compound, symmetry, lab value, functional, result
Ir, -, "bulk modulus = 371 GPa (polycrystal, 298 K)", DFT (PBEsol), bulk modulus 390 GPa
Al2 As1 In4 Sb5, No. 156, -, SevenNet-0 (machine-learned potential), formation energy per atom -0.1 eV atom⁻¹